Compound & Symmetry & System & Theory & Remark & Result \\
\hline
h-BN & P6₃/mmc & pair made of a missing boron atom and a carbon substitutional on boron (VB–CB), at the measured lattice, charge 0, spin 1, about Cs symmetry, nucleus: B with 3 N at 1.40 to 1.46 Å, 1.4 Å from the atom with the most spin & HSE06 & not fully relaxed & ¹¹B quadrupolar coupling constant CQ 3.52 MHz; asymmetry parameter η 0.18; Voronoi spin population of the atom 0.003 electrons; PAW-sphere s spin population of the atom -0.002 electrons; p-projected spin magnetization within the atom's PAW sphere -0.005 electrons \\
C & Fd3̄m & pair made of a substitutional boron dopant and a substitutional aluminum dopant (BC–AlC), charge +1, spin 1/2, about Cs symmetry, nucleus: B with 3 C at 1.53 Å and 1 Al at 1.92 Å, part of the defect, 3.13 Å from the atom with the most spin & r2SCAN on HSE06 geometries & probably depends on the cell's size & ¹¹B quadrupolar coupling constant CQ 4.17 MHz; Voronoi spin population of the atom 0.004 electrons \\
4H-SiC & - & pair made of a fluorine substitutional on carbon and a boron substitutional on silicon (FC–BSi), 4H polytype, charge +1, spin 1/2, on the hexagonal site of Si and the quasi-cubic site of C, about C1 symmetry, nucleus: B with 3 C at 1.63 to 1.64 Å, part of the defect, 3.68 Å from the atom with the most spin & HSE06 & this charge is never the stable one & ¹¹B quadrupolar coupling constant CQ 4.10 MHz; asymmetry parameter η 0.02; Voronoi spin population of the atom 0.046 electrons; PAW-sphere s spin population of the atom 0.002 electrons; p-projected spin magnetization within the atom's PAW sphere 0.021 electrons \\